GGA-PBEsol predicts that ZrCoPtZn (F-43m) has an E_form of -0.54 eV per atom.

r²SCAN gives hexagonal KBrF2 (P6_3/mmc, #194) a V/N of 23.9 Å³ per atom.

rVV10 gives TeSe2 (C2) (remark: without LO-TO splitting) a top zone-centre optical mode of 167 cm⁻¹.

PET-OMat-S (machine-learned potential) predicts that monoclinic Ca2N2F (C2/c, #15) (+2% (001) biaxial strain) (remark: without LO-TO splitting) has a top zone-centre optical mode of 1196 cm⁻¹.

r²SCAN predicts that orthorhombic BaCaBeSb2 (barium calcium beryllium antimonide) (Cmc2_1, #36) (+1.6% (100) biaxial strain) has a V/N of 30.8 Å³ per atom.

r²SCAN predicts that monoclinic ordered Si0.75Ge0.25 (C2/m, #12) has a unit-cell parameter a of 14.44 angstrom, a unit cell dimension b of 3.870 angstrom, a unit cell dimension c of 6.696 angstrom, a ρ_calc of 3.143 g/cm³, an avg. NN distance rNN of 2.362 angstrom and a conventional unit cell angle β of 117.6 °.

MACE-MPA-0 (machine-learned potential) gives trigonal Ca3Mg2Cu2P4 (calcium magnesium copper phosphide) (P-3m1, #164) a bulk modulus B of 68 GPa.

SevenNet-l3i5 (machine-learned potential) gives trigonal Zr2Te (zirconium telluride) (P-3m1, #164) an E_form of -0.50 eV per atom.

r²SCAN predicts that monoclinic AgInGa4Te3SSe4 (Cm, #8) has a highest Γ-point phonon frequency of the simulation cell of 304.3 cm⁻¹ and a formation energy referenced to the P-42m phases of AgInGa4S4Se4 and AgInGa4Te4Se4 of 3.86 meV per atom.

PET-MAD-S 1.6 (machine-learned potential) predicts that cubic ordered Ba0.25Sr0.75O (Pm-3m, #221) (at 4 GPa) has a V/N of 17.5 Å³ per atom.

HSE gives rhombohedral YAsO3 (R3m, #160) a V/N of 17.4 Å³ per atom.

GGA-PBEsol gives hexagonal intermetallic ZrNiSn (P6_3mc, #186) (lattice fixed to that of ZrPdSn) (remark: doubtful) a ħω_p (directional average) of 1.530 eV, a Drude ħω_p (c-axis component) of 1.084 eV and a c-axis resistivity scaling figure of merit (ρ0λ) of 101.1 10⁻¹⁶ Ω m².

GGA-PBEsol gives ZrTa3C4 (Pm-3m) a near-Fermi-level density of states (DOS, window half-width ≈ 0.2 eV) of 0.289 states/eV per atom.

r²SCAN gives trigonal intermetallic Cu2AuIn2 (P3m1, #156) an E_form of -0.11 eV per atom.

PET-OMat-S (machine-learned potential) predicts that YLu2Cd3 (P-3m1) has an E_form of -0.32 eV per atom.

r²SCAN predicts that monoclinic PbZn3TeSSe2 (Cm, #8) has a calculated bandgap of 1.45 eV.